Calculated properties

| Crystal | Symmetry | Case | Functional | Result |
|---|---|---|---|---|
| Ag<sub>2</sub>SnS<sub>2</sub>Se | Cmc2<sub>1</sub> | - | HSE06 | lattice constant a 12.44 Å; lattice constant b 7.278 Å; lattice constant c 6.870 Å; density 5.098 g/cm³; mean distance to the nearest neighbour 2.466 Å; shortest distance between two atoms 2.368 Å |
| NbV<sub>2</sub> | Fd-3m | Mo dopant on a Nb site, sublattice concentration 1/8 | r2SCAN | lattice constant a 7.108 Å; mean distance from the doped site to its 16 nearest neighbours 2.965 Å; change in volume per atom -0.768 % |